DFT results

monoclinic Mg2NbN3(10-1) surface [C2/c, monoclinic] was studied in r2SCAN meta-GGA, where its γ_surf equals 1.08 J/m^2.